{"formula": "host Si-O bond close to the interface of an amorphous SiO2 film on amorphous InGaZnO4", "case": "0.1 Å into the amorphous InGaZnO4 from interface 2, total charge 0, reaction: Si-O + HF → Si-F + H-O", "xc": "r²SCAN + transition-state theory with a kT/h prefactor", "remark": "one path at one site in one model; may include a change elsewhere in the stack; not checked against measurements", "log10 of the ZPE-corrected forward rate constant in s⁻¹ at 125 °C": -5.4, "log10 of the ZPE-corrected forward rate constant in s⁻¹ at 400 °C": 2.3, "log10 of the backward rate constant in s⁻¹, including ZPE correction, at 125 °C": -1.9, "log10 of the backward rate constant in s⁻¹, including ZPE correction, at 400 °C": 4.4}
{"formula": "host O atom near the interface of a-Al2O3 on a-InGaZn4O7", "case": "6.7 Å into the amorphous InGaZn4O7 from interface 2, total charge +1, reaction: O-H → H on another O, sought towards the channel's middle", "xc": "HISS + transition-state theory with a kT/h prefactor", "remark": "one path at one site in one model; not checked against measurements", "log10 of the ZPE-corrected forward rate constant in s⁻¹ at 125 °C": 5.5, "log10 of the ZPE-corrected forward rate constant in s⁻¹ at 400 °C": 8.8}